First-principles data

[r2SCAN+SOC] Y6Si2SbTe3 (P-1, No. 2), neutral Y vacancy defect (Vac_Y) (next to 3 Si and 3 Te), 36 atoms per supercell, pure elements as reference (remark: doubtful: it includes the strain energy of another functional's geometry): defect formation enthalpy ΔHf = 4.44 eV
[PBEsol] M-type GdTaO4(010) surface, 11.0 Å thin film: CBM depth below vacuum = 4.48 eV
[optPBE-vdW] Fe8Zn (I4/mmm), (110) surface, 11.9 Å film: net magnetization = 2.19 μB/atom
[r2SCAN] CaLa3Fe4O12 (Pm), neutral La-on-Fe antisite (site 2 of 2), 40-atom cell: mean outward relaxation of the nearest neighbours around the defect = 0.234 Å, max. displacement of host atoms = 0.543 Å
[SCAN] Na2HgSe2(110) surface (I4/mmm, No. 139), 9.0 Å thin film: CBM depth below vacuum = 3.59 eV
[r2SCAN] Ti3SiO (Cmcm), (110) surface, 6.0 Å film: mean nearest-neighbor separation = 2.120 Å, slab thickness d between the centres of the outermost atoms = 5.007 Å, minimum nearest-neighbour distance = 1.980 Å
[HSE06] In2Al2GaAs4Sb (Imm2): avg. distance from Al to its 4 NNs = 2.525 Å
[PBEsol] Co5NiAl6 (Immm, No. 71): formation energy = -0.62 eV per atom
[PBEsol] Al4GaB5P8As2 (Cm, No. 8) (remark: doubtful: it relaxed to a cell whose proportions differ from the given one's by over 8%): formation energy = -0.15 eV per atom
[HSE12s] Ba2PrSbO6 (R-3): maximum local spin moment = 1.898 μ_B
[optPBE-vdW] NbNi9Cu2 (P4/mmm): DOS within ~0.4 eV of EF = 1.145 states/eV per atom, spin polarization near EF = -32.47 %, maximum local spin moment = 0.521 μ_B
[r2SCAN+D3(BJ)-ATM] In5AlP5Sb (P3m1, No. 156), neutral Al vacancy defect (Vac_Al), 48-atom simulation cell (remark: doubtful: the moment doesn't fit the electron count, so bands are partly filled on this k-mesh): total spin moment ms of the cell = 1.444 μ_B, maximum local spin moment = 0.366 μ_B
[r2SCAN] VB3(001) surface (C2/m, No. 12), 16.5 Å thin film: DOS within ~0.2 eV of EF = 0.360 states/eV per atom
[PBEsol] TiNb2Mo3(100) surface (Cmm2, No. 35), 9.5 Å thin film: work function Φ = 3.84 eV
[HSE06] MgLa2Al (Fm-3m, No. 225) (remark: doubtful: it includes the strain energy of another functional's geometry): formation energy = -0.33 eV per atom
[r2SCAN] InAl3P3Sb (Cm): lattice parameter along the a axis = 7.021 Å, lattice parameter b = 4.058 Å, lattice parameter c = 13.40 Å, crystallographic density Dx = 3.571 g cm⁻³, mean nearest-neighbor separation = 2.435 Å, avg. distance from Al to its 4 NNs = 2.485 Å